Computed values

Compound, Symmetry, Case, Method, Average DOS within approximately ±0.2 eV of the Fermi level [states/eV per atom]
cubic SnGaPt6, "Fm-3m, no. 225", at 3 GPa, MS2, 0.481